Simulation summary

thermal ALD of Ti5Si3 on Si/Ti-terminated Ti5Si3(0001) using Ti(CH3)Cl3, SiCl4 and H2 in sequence, doses: 10 Pa for 2 s then 100 Pa for 10 s then 100 Pa for 10 s, with 5 s purges; a mean-field microkinetic model on RPBE//rev-vdW-DF2 (worse than guessing on published processes) (remark: this model missed its lab check; growth from the precursor alone may be false; the model has no sink for the precursor's carbon, so any that stays limits growth; some by-products' volatility is assumed; saturation is unsure, as dense layers rebuild the surface; etching, with solid TiC favoured; that may be false, as this functional puts deposition too far uphill); net Si GPC at 400 °C: -1.5 atoms/nm²; net Ti GPC at 400 °C: -2.5 atoms/nm²